Within DFT-PBEsol, BaMg$_{2}$PbSn (P4/nmm, no. 129) is found to have a phonon-limited resistivity at 300 K along the best direction, with spin-orbit coupling of 22.02 μΩ cm, a ratio of the highest to the lowest resistivity by direction, with spin-orbit coupling of 30.59, a phonon-limited resistivity at 77 K by Ziman's formula, with spin-orbit coupling of 7.15 μΩ cm, a rise of the phonon-limited resistivity with temperature at 300 K, with spin-orbit coupling of 0.343 % per K, a Drude lifetime of the electrons at 300 K, with spin-orbit coupling of 13.1 fs and a plasma energy in PBEsol, with spin-orbit coupling of 3.40 eV.
YbPb (P4/mmm, no. 123) was studied in DFT-PBEsol, where its phonon-limited resistivity at 300 K along the best direction, with spin-orbit coupling equals 14.39 μΩ cm, its ratio of the highest to the lowest resistivity by direction, with spin-orbit coupling equals 2.52, its phonon-limited resistivity at 77 K by Ziman's formula, with spin-orbit coupling equals 4.16 μΩ cm and its rise of the phonon-limited resistivity with temperature at 300 K, with spin-orbit coupling equals 0.338 % per K.
B2 TiOs was studied in DFT-PBEsol, where its phonon-limited resistivity at 300 K along the best direction, with spin-orbit coupling equals 4.64 μΩ cm, its ratio of the highest to the lowest resistivity by direction, with spin-orbit coupling equals 1, its phonon-limited resistivity at 77 K by Ziman's formula, with spin-orbit coupling equals 0.43 μΩ cm, its rise of the phonon-limited resistivity with temperature at 300 K, with spin-orbit coupling equals 0.4 % per K, its Drude lifetime of the electrons at 300 K, with spin-orbit coupling equals 57.0 fs and its plasma energy in PBEsol, with spin-orbit coupling equals 4.30 eV.
Within DFT-PBEsol, IrSn (P$\bar{6}$2m, no. 189) is found to have a phonon-limited resistivity at 300 K along the best direction, with spin-orbit coupling of 2.49 μΩ cm, a ratio of the highest to the lowest resistivity by direction, with spin-orbit coupling of 23.47, a phonon-limited resistivity at 77 K by Ziman's formula, with spin-orbit coupling of 1.33 μΩ cm, a rise of the phonon-limited resistivity with temperature at 300 K, with spin-orbit coupling of 0.349 % per K, a Drude lifetime of the electrons at 300 K, with spin-orbit coupling of 26.0 fs and a plasma energy in PBEsol, with spin-orbit coupling of 5.22 eV.
Within DFT-PBEsol, Pd$_{2}$Hg (Immm, no. 71) is found to have a phonon-limited resistivity at 300 K along the best direction, with spin-orbit coupling of 2.77 μΩ cm, a ratio of the highest to the lowest resistivity by direction, with spin-orbit coupling of 1.19, a phonon-limited resistivity at 77 K by Ziman's formula, with spin-orbit coupling of 0.54 μΩ cm, a rise of the phonon-limited resistivity with temperature at 300 K, with spin-orbit coupling of 0.351 % per K, a Drude lifetime of the electrons at 300 K, with spin-orbit coupling of 41.4 fs and a plasma energy in PBEsol, with spin-orbit coupling of 6.33 eV.
LiIrPtAl (F$\bar{4}$3m, no. 216) was studied in DFT-PBEsol, where its phonon-limited resistivity at 300 K along the best direction, with spin-orbit coupling equals 2.94 μΩ cm, its ratio of the highest to the lowest resistivity by direction, with spin-orbit coupling equals 1, its phonon-limited resistivity at 77 K by Ziman's formula, with spin-orbit coupling equals 0.47 μΩ cm, its rise of the phonon-limited resistivity with temperature at 300 K, with spin-orbit coupling equals 0.38 % per K, its Drude lifetime of the electrons at 300 K, with spin-orbit coupling equals 35.7 fs and its plasma energy in PBEsol, with spin-orbit coupling equals 6.83 eV.
ScWTcOs (F$\bar{4}$3m, no. 216) was studied in DFT-PBEsol, where its phonon-limited resistivity at 300 K along the best direction, with spin-orbit coupling equals 9.89 μΩ cm, its ratio of the highest to the lowest resistivity by direction, with spin-orbit coupling equals 1, its phonon-limited resistivity at 77 K by Ziman's formula, with spin-orbit coupling equals 1.24 μΩ cm, its rise of the phonon-limited resistivity with temperature at 300 K, with spin-orbit coupling equals 0.376 % per K, its Drude lifetime of the electrons at 300 K, with spin-orbit coupling equals 45.5 fs and its plasma energy in PBEsol, with spin-orbit coupling equals 3.30 eV.